Simulation summary

Q: What does PET-OMat-S (machine-learned potential) give for a neutral Zr vacancy (site 1 of 4) in Zr7CrN8 (R-3m) (48-atom cell, from the pure elements)?
A: The defect formation energy is 2.97 eV.

Task: estimate the hybrid DFT (HSE06) result for the point defect V_Sb (q = 0) in Pd5Cu2Sb (#12) (32-atom host supercell) (remark: doubtful: the average over energy may be far from the value at the Fermi level itself, and can even change the other way).
Answer: mean density of states in a window of roughly ±0.4 eV centred on EF 0.294 states/eV per atom

Q: What does rVV10 give for Cl substituting for S (site 2 of 3) in P2S5 (C2/c) (1 in 40) (remark: doubtful)?
A: The calculated largest gap near EF is 0.652 eV.

Task: estimate the hybrid DFT (HSE06) result for the (010) surface plane of Y2ZnSn (#11) (thickness t = 8.4 Å).
Answer: calculated bandgap energy 0.00 eV

Task: estimate the rev-vdW-DF2 result for BaSrPt (#156).
Answer: mean density of states in a window of roughly ±0.2 eV centred on EF 0.435 states/eV per atom

Q: What does DFT-PBEsol give for Nb substituting for Al (11-fold site) in Cu2Al3 (P-3m1) (1 in 18)?
A: The mean density of states in a window of roughly ±0.4 eV centred on EF is 0.311 states/eV per atom.

Q: What does HISS give for the (100) surface plane of LaPdMnGe2 (#119) (thickness t = 6.4 Å)?
A: The calculated bandgap energy is 0.00 eV.

Task: estimate the r2SCAN+SOC result for the (101) surface plane of Zn2In3 (#127) (thickness t = 12.6 Å) (remark: doubtful: it includes the strain energy of another functional's geometry).
Answer: γ_surf 0.47 J/m²

Q: What does DFT (r2SCAN) give for a (110) slab of TiRuRhZn (approx. thickness 9 Å, Ag instead of the outermost Rh)?
A: The WF is 4.75 eV.

Task: estimate the hybrid DFT (HSE06) result for the (11-20) surface of KScS2 (R-3m) (9.5 Å film).
Answer: γ_surf 0.62 J/m²

Q: What does DFT-PBEsol give for the point defect Al_Y (q = 0) in MgYScAl (#216) (32-atom host supercell)?
A: The mean density of states in a window of roughly ±0.4 eV centred on EF is 0.689 states/eV per atom.

Q: What does DFT (r2SCAN) give for the (101) surface plane of Sc2HfIn3 (#123) (thickness t = 9.2 Å)?
A: The WF is 3.62 eV.

Q: What does DFT (r2SCAN) give for the point defect V_Pt (q = 0) (site 2 of 4) in Ca2Pt7CuP3 (#119) (26-atom host supercell)?
A: The average displacement of first-nearest-neighbor atoms away from the defect site is 0.020 Å and the greatest distance moved by any host atom is 0.037 Å.

Q: What does PET-OMat-S (machine-learned potential) give for Ca2Pd3Al4Ge (#115)?
A: The elastic stiffness coefficient c44 is 15.17 GPa and the isotropic Poisson ratio (VRH) is 0.404.

Q: What does hybrid DFT (HSE06) give for the (100) surface plane of Ti6CoCu (#139) (thickness t = 8.4 Å)?
A: The WF is 3.84 eV.

Q: What does hybrid DFT (HSE06) give for Hf4ZnGa (#124)?
A: The mean density of states in a window of roughly ±0.4 eV centred on EF is 0.845 states/eV per atom.